Calculated properties

## tetragonal ZrO2, (100) face, 7.2 Å film
r²SCAN results
remark: doubtful: it includes the strain energy of another functional's geometry
surface energy σ: 1.2 J m⁻²
experiment: ZrO2 (tetragonal, P42/nmc): mean surface energy 0.9 J/m² (nanostructure, surface enthalpy, nanocrystalline samples, area from XRD crystallite size, oxide melt solution calorimetry)

## hexagonal-diamond Ge, (11-20) face, 4.1 Å film, hydrogen-capped
PBEsol results
calculated E_g (direct): 2.942 eV

## trigonal In3Al2GaAs3Sb3 (#157)
PET-OMat-S (machine-learned potential) results
E_f: -0.1 eV/atom

## B1 ZrN, phosphorus dopant on a nitrogen site, 1 in 16
PBEsol results
substitutional energy: 3.3 eV

## rhombohedral InGaO3 (#161)
revPBE results
remark: doubtful: it includes the strain energy of another functional's geometry
ΔE_mix vs. R-3c Ga2O3 and R-3c In2O3: 24.92 meV/atom

## tetragonal V2N (#141), (110) face, 7.0 Å film
PBEsol results
surface energy σ: 3.1 J m⁻²

## cubic LaY3Al4O12 (#229)
PBE results
average electron effective mass: 0.50 m0

## orthorhombic Co2Ni2Cu3Pd (#25)
PBE results
avg. distance from Pd to its 12 NNs: 2.608 angstrom

## SnSSe (C2/m), sheet, 2 layers
PBEsol results
E_vac − E_CBM: 5.3 eV

## orthorhombic TiTaSi4 (#22), germanium dopant on a silicon site (14-fold site), 1 in 24
PBEsol results
substitutional energy: 0.4 eV

## rhombohedral ZrNbCN (#160), boron dopant on a carbon site, 25% B
PBEsol results
density of states within about 0.4 eV of the Fermi energy: 0.332 states/eV per atom

## scheelite-type CaWO4, (001) face, 5.8 Å film
PBE results
E_vac − E_CBM: 3.3 eV

## orthorhombic Ta2O5 (#65), neutral vacancy on the oxygen sublattice (site 1 of 3), under -1% of biaxial strain in the (001) plane, 28-atom cell
PBEsol results
average nearest-neighbor outward relaxation at the defect site: 0.060 angstrom
max. displacement of host atoms: 0.253 angstrom

## MoSiC2 (P3m1), neutral Mo vacancy (site 2 of 2), 32-atom cell
r²SCAN results
density of states within about 0.4 eV of the Fermi energy: 0.404 states/eV per atom

## hexagonal Zn3SSe2 (#186), neutral vacancy on the zinc sublattice (next to 4 Se), 36-atom cell, from the pure elements
PBE+D3(BJ) results
energy of formation: 3.2 eV

## orthorhombic Sb2SeSI2 (#26)
LDA results
remark: doubtful: it includes the strain energy of another functional's geometry
ΔE_mix vs. Pnma SbSeI and Pnma SbSI: 4.852 meV/atom

## cubic SrF2 (#225), (110) face, 16.3 Å film
LDA results
ionization potential (IP): 6.8 eV
experiment: SrF2 (Fm-3m): ionisation energy 10.96 eV (printed as work function, counted from valence band top)

## willemite-II Si3N4 (I-43d), neutral N vacancy, 28-atom cell
r²SCAN results
net magnetic moment of the simulation cell (spin only): 1 μB
largest local spin magnetic moment μ_spin: 0.103 μB

## tetragonal ZrS (#129), (001) face, 5.4 Å film
PET-OMAD-S (machine-learned potential) results
surface energy σ: 0.3 J m⁻²

## tetragonal KNi2Se2 (#139), (101) face, 3.7 Å film
LDA results
density of states within about 0.2 eV of the Fermi energy: 0.884 states/eV per atom

## tetragonal LaFeGe3 (#107), (100) face, 8.6 Å film
PBEsol results
workfunction: 4.0 eV

## chalcopyrite LiInTe2, (110) face, 13.8 Å film
PBE results
calculated VBM–CBM gap: 1.6 eV
experiment: bulk LiInTe2 (chalcopyrite, I-42d): band gap 1.46 eV

## η-TiNi3 (#194), (0001) face, 18.7 Å film
PBE results
workfunction: 5.0 eV

## monoclinic ordered Pd2Ge0.5Si0.5 (#12), (100) face, 6.6 Å film
PBEsol results
surface energy σ: 1.1 J m⁻²